Task: estimate the r²SCAN-D4//ωB97X-D3(BJ) result for dissociative electron ionisation of isolated In(SiH$_3$)$_3$ (products: In(SiH$_3$)$_2$, SiH$_3$⁺, 2 e⁻) (remark: not checked against measurements).
Answer: E$_{th}$ (thermochemical, 0 K) 10.74 eV

Task: estimate the r²SCAN result for As on Rh's site at the coherent twin boundary on (111) in rhodium in Fm$\bar{3}$m (remark: not checked against measurements).
Answer: segregation energy at the site closest to the fault plane (negative = bound) -0.063 eV

Q: What does B2GP-PLYP-D3(BJ)//ωB97X-D3(BJ) give for gaseous CF3SH (name: trifluoromethanethiol)?
A: The vertical ionisation energy (VIE) is 10.90 eV and the adiabatic ionisation energy is 10.59 eV.

Task: estimate the r²SCAN result for a Zn atom (bonded to 3 O; 3.28 Å from the defect) at interstitial H (charge +1; as a hydroxyl; nearest metals Zn at 2.3 Å, In at 2.6 Å, In at 2.8 Å, In at 2.9 Å and Zn at 3.2 Å) in amorphous In-Zn oxide (In:Zn = 1:2) (remark: not checked against measurements; a learned potential made the glass; without the cell's charged background, about 0.2 eV higher per unit of positive charge; with the core hole its sign may differ).
Answer: initial-state Zn 1s binding energy relative to the average for zinc in the defect-free film 0.69 eV and Zn 1s binding energy shift in the initial-state approximation, relative to the same atom without the defect 0.29 eV